Calculated properties

According to r²SCAN ΔSCF, Sc at the Ga position (Sc_Ga) in CuAu-type In0.5Ga0.5As (In and Ga in alternate (001) planes (the real alloy is mostly random), charge 0, atom: Ga with 4 As at 2.45 to 2.48 Å, 4.2 Å from the defect) (remark: such values missed their lab check, which had only other elements; one k-point can split like atoms by about 0.3 eV) has a Ga 2p core-electron binding energy shift (ΔCEBE) relative to the pristine lattice of -0.02 eV, an initial-state contribution to the Ga 2p core-level shift relative to the perfect crystal of -0.02 eV and a ΔEB(Ga 2p) due to final-state effects (vs. the pristine host) of 0.00 eV.

According to r²SCAN ΔSCF, a Ga atom (with a share of the trapped electrons; neighbours O at 1.86, 1.88 and 2.12 Å; nearest metal Ga at 2.37 Å; 1.75 Å from the defect) at an O vacancy with one H 3.0 Å away (charge -1; as H on metal; the missing O was bonded to 3 Ga; the metals nearest to the vacant site are Ga at 1.0 Å, Ga at 1.8 Å, Ga at 2.5 Å, Ga at 3.0 Å and Ga at 3.2 Å) in amorphous Ga2O3 (remark: not checked against measurements; a learned potential made the glass; metals trap two of the electrons; includes a lasting rearrangement of the glass; without the cell's charged background, about 0.2 eV higher per unit of positive charge) has a Ga 2p XPS binding energy shift vs. the mean over Ga atoms in the defect-free film of -0.34 eV.

According to LAK ΔSCF on r²SCAN geometries, a Ga atom (neighbours O at 1.83, 1.83, 1.90 and 1.92 Å; nearest metal In at 3.22 Å; 2.23 Å from the defect) at interstitial H (charge +1; as a hydroxyl; nearest metals Ga at 2.2 Å, Ga at 2.5 Å, In at 2.7 Å, In at 2.8 Å and Ga at 2.8 Å) in In-Ga-O in the amorphous phase (In:Ga at. ratio 2:1) (remark: not checked against measurements; a learned potential made the glass; without the cell's charged background, about 0.2 eV higher per unit of positive charge) has a Ga 2p XPS binding energy shift vs. the mean over Ga atoms in the defect-free film of 0.29 eV.

According to LAK ΔSCF on r²SCAN geometries, a Ga atom (neighbours O at 1.83, 1.83, 1.85 and 1.89 Å; nearest metal Zn at 2.96 Å) in amorphous In-Ga-Zn oxide (In:Ga:Zn = 1:4:1) (defect-free, quenched sample 4) (remark: not checked against measurements; a learned potential made the glass) has a Ga 2p XPS binding energy shift vs. the mean over Ga atoms in the defect-free film of -0.36 eV.

At the LAK ΔSCF on r²SCAN geometries level, a Ga atom (neighbours O at 1.79, 1.83, 1.85 and 1.89 Å; nearest metal In at 2.87 Å) in In-Ga-O in the amorphous phase (In:Ga at. ratio 1:1) (pristine, quenched model 5) (remark: not checked against measurements; a learned potential made the glass) shows a Ga 2p XPS binding energy shift vs. the mean over Ga atoms in the defect-free film of -0.35 eV.

According to PBEsol ΔSCF on r²SCAN geometries, a pair made of Ga at the Ge position and the O vacancy (Ga_Ge–V_O) in rutile GeO2 [P42/mnm] (charge -1, atom: Ga with 5 O at 1.87 to 1.91 Å, part of the defect) (remark: such values missed their lab check, which had only other elements) has a Ga 2p core-level binding energy shift relative to substitutional Ga on the Ge site in charge state -1 of 0.33 eV.

At the PBEsol ΔSCF on HSE06 geometries level, a Ga atom (bonded to 1 H at 1.82 Å and 4 N at 1.98 to 2.06 Å; bonded to the added H; 3.4 Å into the GaN from the interface at the Ga face (0001) of GaN) at interstitial H (charge -1; 2.7 Å into the GaN from the interface at the Ga face (0001) of GaN) in a stack of Al2O3 on (0001) GaN (remark: atoms' shifts narrowly missed their lab check; one small model of the interface; the glass has partly ordered) shows a Ga 2p BE shift vs. the same atom without the defect of -0.69 eV, a Ga 2p initial-state shift referenced to the same atom without the defect of -0.65 eV and a ΔEB^final(Ga 2p), screening term only, vs. the same atom without the defect of -0.04 eV.

At the PBEsol ΔSCF on HSE06 geometries level, a Ga atom (bonded to 4 N at 1.93 to 1.95 Å; 2.4 Å from the defect's centre; 6.1 Å into the GaN from the interface at the Ga face (0001) of GaN) at interstitial H (charge +1; 5.4 Å into the GaN from the interface at the N face (000-1) of GaN) in a stack of pseudomorphic Al0.25Ga0.75N on GaN(0001) (remark: atoms' shifts narrowly missed their lab check; one small model of the interface; the alloy is an ordered stand-in) shows a Ga 2p BE shift vs. the same atom without the defect of 0.36 eV and a ΔEB^final(Ga 2p), screening term only, vs. the same atom without the defect of 0.01 eV.

At the HSE06 ΔSCF on r²SCAN geometries level, a Ga atom (neighbours O at 1.82, 1.84 and 1.87 Å; H at 1.58 Å; nearest metal Ga at 3.02 Å; 1.58 Å from the defect) at an O vacancy holding one H (charge +1; as H on metal; the missing O was bonded to 3 Ga; nearest metals Ga at 1.5 Å, Ga at 1.9 Å, Ga at 3.4 Å, Ga at 3.6 Å and Ga at 3.6 Å) in amorphous In-Ga oxide (In:Ga = 1:5) (remark: not checked against measurements; a learned potential made the glass; includes a lasting rearrangement of the glass; without the cell's charged background, about 0.2 eV higher per unit of positive charge) shows a Ga 2p XPS binding energy shift vs. the mean over Ga atoms in the defect-free film of 0.30 eV.

At the r²SCAN ΔSCF level, a pair made of Ag at the Zn position and Ga at the Zn position (Ag_Zn–Ga_Zn) in ZnO (charge 0, atom: Ga with 4 O at 1.82 to 1.88 Å, part of the defect) (remark: such values missed their lab check, which had only other elements) shows a Ga 2p core-level binding energy shift relative to substitutional Ga on the Zn site in charge state +1 of -0.54 eV, an initial-state Ga 2p binding-energy shift with respect to the Ga_Zn defect with charge +1 of -0.54 eV and a final-state component of the Ga 2p CLS (vs. Ga_Zn with q = +1) of 0.00 eV.

At the r²SCAN ΔSCF level, a Ga atom (neighbours O at 1.82, 1.88, 1.91 and 1.92 Å; nearest metal Ga at 2.99 Å; 2.25 Å from the defect) at an O vacancy (charge +2; the missing O was bonded to 3 Ga; nearest metals Ga at 2.0 Å, Ga at 2.1 Å, Ga at 2.2 Å, In at 3.2 Å and Ga at 3.7 Å) in In-Ga-O in the amorphous phase (In:Ga at. ratio 1:2) (remark: not checked against measurements; a learned potential made the glass; includes a lasting rearrangement of the glass; without the cell's charged background, about 0.2 eV higher per unit of positive charge) shows a Ga 2p XPS binding energy shift vs. the mean over Ga atoms in the defect-free film of 0.83 eV.

At the r²SCAN ΔSCF level, a metal with a share of the trapped electrons at an O vacancy (charge 0) in amorphous In-Ga-Zn oxide (In:Ga:Zn = 3:2:1) (remark: not checked against measurements; a learned potential made the glass; some sites aren't minima in HSE06; some sites include a lasting rearrangement of the glass) shows a Ga 2p core-level shift (CLS) averaged over 19 Ga sites and referenced to the mean Ga binding energy in the defect-free film of -0.47 eV, a min. ΔBE(Ga 2p) (19 Ga sites, vs. mean Ga BE of the defect-free film) of -0.77 eV, a ΔBE(Ga 2p) relative to the Ga mean in the defect-free film (max of 19 Ga sites) of -0.01 eV and a 1-standard-deviation spread of the Ga 2p XPS chemical shift over the 19 sites at which that atom is gallium of 0.20 eV.

At the HSE06 ΔSCF on r²SCAN geometries level, a Ga atom (neighbours O at 1.83, 1.84 and 1.95 Å; H at 1.52 Å; nearest metal In at 3.11 Å; 1.52 Å from the defect) at an O vacancy holding two H (charge 0; as two H on metals; the missing O was bonded to 2 In and 2 Ga; nearest metals Ga at 2.2 Å, In at 2.3 Å, In at 2.4 Å, Ga at 2.5 Å and In at 3.4 Å) in amorphous In-Ga-Zn oxide (In:Ga:Zn = 2:3:1) (remark: not checked against measurements; a learned potential made the glass) shows a Ga 2p XPS binding energy shift vs. the mean over Ga atoms in the defect-free film of -0.10 eV.

According to LAK ΔSCF on r²SCAN geometries, the nearest metal to an H on metal at an O vacancy holding one H (charge -1; with two electrons trapped on metals) in amorphous Ga-Zn oxide (Ga:Zn = 1:1) (remark: not checked against measurements; a learned potential made the glass; without the cell's charged background, about 0.2 eV higher per unit of positive charge; some sites may ionize in a larger cell; some sites include a lasting rearrangement of the glass) has a Ga 2p core-level shift (CLS) averaged over 11 Ga sites and referenced to the mean Ga binding energy in the defect-free film of -0.10 eV, a min. ΔBE(Ga 2p) (11 Ga sites, vs. mean Ga BE of the defect-free film) of -0.59 eV and a ΔBE(Ga 2p) relative to the Ga mean in the defect-free film (max of 11 Ga sites) of 0.55 eV.

At the HSE06 ΔSCF on r²SCAN geometries level, a Ga atom (with a share of the trapped electrons; neighbours O at 1.86, 1.93 and 1.93 Å; nearest metal Ga at 2.45 Å; 2.62 Å from the defect) at interstitial H (charge -1; as a hydroxyl; nearest metals Zn at 2.5 Å, In at 2.6 Å, In at 2.6 Å, Ga at 2.6 Å and In at 2.9 Å) in amorphous In-Ga-Zn-O (In:Ga:Zn = 3:1:1) (remark: not checked against measurements; a learned potential made the glass; metals trap two of the electrons, and in HSE06 such forms are almost never as stable as charge +1; includes a lasting rearrangement of the glass; without the cell's charged background, about 0.2 eV higher per unit of positive charge) shows a Ga 2p XPS binding energy shift vs. the mean over Ga atoms in the defect-free film of -0.55 eV.

At the HSE06 ΔSCF on r²SCAN geometries level, a Ga atom (with a share of the trapped electrons; neighbours O at 1.94, 1.95 and 1.97 Å; nearest metal Zn at 2.44 Å; 1.47 Å from the defect) at an O vacancy with one H 3.4 Å away (charge -1; as H on metal; the missing O was bonded to 3 In and 1 Ga; the metals nearest to the vacant site are Ga at 1.5 Å, Zn at 1.9 Å, Ga at 2.2 Å, Zn at 3.2 Å and Ga at 3.3 Å) in amorphous InGaZnO4 (remark: not checked against measurements; a learned potential made the glass; metals trap two of the electrons, and in HSE06 such forms are almost never as stable as charge +1; without the cell's charged background, about 0.2 eV higher per unit of positive charge) shows a Ga 2p XPS binding energy shift vs. the mean over Ga atoms in the defect-free film of -0.28 eV.

At the HSE06 ΔSCF on r²SCAN geometries level, a Ga atom (neighbours O at 1.83, 1.83, 1.84 and 1.85 Å; nearest metal Ga at 2.79 Å; 3.03 Å from the defect) at interstitial H (charge +1; as a hydroxyl; nearest metals Ga at 2.4 Å, Ga at 2.5 Å, Ga at 2.9 Å, Ga at 3.0 Å and Ga at 3.0 Å) in Ga-Zn-O in the amorphous phase (Ga:Zn at. ratio 5:1) (remark: not checked against measurements; a learned potential made the glass; without the cell's charged background, about 0.2 eV higher per unit of positive charge) shows a Ga 2p XPS binding energy shift vs. the mean over Ga atoms in the defect-free film of 0.19 eV.

At the HSE06 ΔSCF on r²SCAN geometries level, a Ga atom (neighbours O at 1.82, 1.83 and 1.94 Å; H at 1.60 Å; nearest metal Zn at 2.79 Å; 1.6 Å from the defect) at an O vacancy holding two H (charge 0; as two H on metals; the missing O was bonded to 2 Ga and 2 Zn; nearest metals Ga at 2.2 Å, Ga at 2.4 Å, Zn at 2.5 Å, Zn at 2.6 Å and Ga at 3.6 Å) in Ga-Zn-O in the amorphous phase (Ga:Zn at. ratio 2:1) (remark: not checked against measurements; a learned potential made the glass) shows a Ga 2p XPS binding energy shift vs. the mean over Ga atoms in the defect-free film of -0.03 eV.

At the HSE06 ΔSCF level, a Ga atom (bonded to 4 O at 1.81 to 1.96 Å; 2.9 Å from the defect's centre; 0.1 Å into the amorphous InGaZn4O7 from the interface) at an O vacancy with added F (charge +1; 0.3 Å into the amorphous Al2O3 from the interface) in a stack of non-crystalline Al2O3 layer over a non-crystalline InGaZn4O7 underlayer (remark: atoms' shifts narrowly missed their lab check; one small model of the interface) shows a Ga 2p BE shift vs. the same atom without the defect of 0.50 eV.

According to r²SCAN ΔSCF on HSE06 geometries, a Ga atom (bonded to 3 N at 1.95 to 1.97 Å; 1.9 Å from the defect's centre; 3.5 Å into the Al0.25Ga0.75N from the interface at the Ga face (0001) of Al0.25Ga0.75N) at an N vacancy (charge +1; 4.0 Å into the Al0.25Ga0.75N from the interface at the Ga face (0001) of Al0.25Ga0.75N) in a stack of Al2O3 on Al0.25Ga0.75N(0001) (remark: atoms' shifts narrowly missed their lab check; one small model of the interface; the glass has partly ordered) has a Ga 2p core-level shift relative to the mean binding energy inside defect-free Al0.25Ga0.75N of 0.51 eV.

At the HSE06 ΔSCF level, a Ga atom (bonded to 3 N at 2.05 to 2.08 Å and 1 Hf at 2.96 Å; 3.8 Å from the defect's centre; 0.6 Å into the GaN from the interface at the Ga face (0001) of GaN) at an O vacancy (charge 0; 2.5 Å into the amorphous HfO2 from the interface at the Ga face (0001) of GaN) in a stack of HfO2 on GaN(0001) (remark: atoms' shifts narrowly missed their lab check; one small model of the interface; atoms move off their sites) shows a Ga 2p core-level shift relative to the mean binding energy inside defect-free GaN of -1.07 eV.